First-principles data

At the r²SCAN level, intermetallic Mg₈Sn (space group I4/mmm) shows a Mg–Mg nearest-neighbor distance of 3.16 Å and a dNN(Mg–Sn) of 3.16 Å. According to r²SCAN, MoCoSi (molybdenum cobalt silicide) (space group Pnma) has a stiffness matrix element C11 of 399 GPa, a stiffness matrix element C12 of 207 GPa, a stiffness matrix element C13 of 139 GPa, a stiffness matrix element C22 of 323 GPa, a stiffness matrix element C23 of 208 GPa and a stiffness matrix element C33 of 422 GPa. At the r²SCAN level, Ca₃RuO₆ (calcium ruthenium oxide) (space group R3̄) shows an electric field gradient Vzz at Ca of -1.91 ×10²¹ V/m², an EFG asymmetry parameter η at the Ca site of 0.15, a Ca quadrupolar coupling magnitude of 1.89 MHz and a max. NQR freq. (Ca) of 0.403 MHz. At the r2SCAN+U level, CsRb₂NpCl₆ (cesium rubidium neptunium chloride) (space group P2₁/c) shows a magnitude of the Np spin magnetic moment with spin-orbit coupling of 3.57 Bohr magnetons and a net μ_spin (SOC) of 3.88 μB per formula unit.